DFT results

Calculations on an orthorhombic titanium iridium silicide TiIrSi(010) slab (#62) (5.8 Å thick film) with DFT (PBEsol) yield a DOS within ~0.2 eV of EF of 0.799 states/eV per atom.